Calculated properties

Formula  Symmetry  System  lab value  Functional  Remark  Result
Li1 S2 Y1  P-3m1, no. 164  -  -  DFT-r2SCAN  -  ion-clamped dielectric constant (r²SCAN) 5.30
Hf1 Re1 Si1  P-62m, no. 189  -  -  r²SCAN with spin-orbit coupling  -  mean spin-splitting energy ⟨ΔE⟩ at E_F (r²SCAN) 117 meV
Ga1 Ni5 Pd1 Te2  I4mm, no. 107  -  -  DFT-r2SCAN  -  density ρ 8.66 g cm⁻³; energy above the lowest-energy combination of other phases 53 meV per atom; E_coh 4.09 eV/atom; DOS(E_F) 0.50 per eV per atom
ordered Ba0.5Sr0.5Bi3  Fm-3m, no. 225  -  -  r²SCAN+rVV10  -  solar absorption efficiency of a flat surface 24 %; −Re(ε)/Im(ε) at a wavelength of 800 nm 0.97
H3 Hf1 Ti1  Cmme, no. 67  -  -  DFT-r2SCAN  the magnetic order is undecided  maximum on-site magnetic moment 0.23 Bohr magnetons; spontaneous magnetization 0.11 T; magnitude of the spin polarization at the Fermi level 12 %; energy advantage of parallel spin alignment over the best alternative arrangement 4 meV per magnetic atom
half-Heusler NbCoSb  F-43m, no. 216  -  -  DFT-r2SCAN  -  maximum on-site magnetic moment 0.62 Bohr magnetons; spontaneous magnetization 0.22 T; magnitude of the spin polarization at the Fermi level 92 %; energy advantage of parallel spin alignment over the best alternative arrangement 21 meV per magnetic atom
Cs2LiAlAs2  Ibam  -  -  r²SCAN+rVV10  -  calculated smallest valence-to-conduction band separation at the same k-point 1.85 eV
Al1 Ba1 Ge1  P63/mmc, no. 194  -  -  rev-vdW-DF2  -  formation energy -0.54 eV/atom
PbBi2S4  Imma  -  -  DFT-HSE06  -  calculated band-gap energy 0.45 eV
CuZr3Te6  P21/m  -  -  DFT-PBEsol  -  formation energy -0.78 eV/atom
Ca1 Te3  Im-3m, no. 229  species: O2  -  r²SCAN+rVV10  -  energy released on O2 uptake 5.41 eV per molecule; first-step O2 uptake by mass 3.8 %
fluorite-type BaF2  -  -  static permittivity = 7.32  DFT-r2SCAN  -  static ε_r 7.7
Cs3TlBr4  Pmm2  -  -  r²SCAN with spin-orbit coupling  -  CB-edge spin splitting Δ_c from r2SCAN 1 meV; r²SCAN spin-splitting energy ΔE at the VBM 27 meV; Rashba parameter at the conduction band minimum (r2SCAN) 0.09 eV Å; ΔE_valley (VBM, r2SCAN) 27 meV
Hg1 Pb1 Tl1 Y1  Pmmm, no. 47  -  -  DFT-r2SCAN  -  density ρ 11.15 g cm⁻³; energy above the lowest-energy combination of other phases 9 meV per atom; E_coh 2.75 eV/atom; DOS(E_F) 0.42 per eV per atom
elpasolite Cs2NaLaBr6  Fm-3m  -  -  r²SCAN+rVV10  -  min. optical phonon freq. -25 1/cm; highest phonon frequency 221 1/cm
Na2ZnNCl  P4/mmm  -  -  r²SCAN+rVV10  -  calculated E_P at the smallest direct gap 2.70 eV